At the DFT-LDA level, ordered WSe0.5Te1.5 (Imm2) (Imm2 ordering, 29% unlike pairs) shows an energy difference ΔE with respect to the Imm2 arrangement having 36% dissimilar-atom pairs of -3.054 meV atom⁻¹.